Simulation summary

* TlBCl4 (space group P-1), compare: structure: LDA against the same structure energy in LDA above the lower structure in its try's report 86 meV per atom
* Cs2CrO4 (space group C2/m), compare: structure: LDA against the same structure energy in LDA above the lower structure in its try's report 20 meV per atom
* K2ZnF4 (space group Fd-3m), compare: structure: LDA against the same structure energy in LDA above the lower structure in its try's report 118 meV per atom
* Sc3Pt2 (space group R-3), compare: structure: LDA against the same structure energy in LDA above the lower structure in its try's report 32 meV per atom